Calculated properties

HSE run on alpha-quartz silica (P3₂21), Zr_Si-Al_Si pair, charge 0, spin 1/2, about C1 symmetry, nucleus: Zr with 4 O at 1.90 to 2.03 Å, part of the defect, 2.03 Å from the atom with the most spin (remark: HSE06, which gave the structure, may spread the hole too far) finished: f-electron spin density integrated over the atomic PAW sphere = 0.001 electrons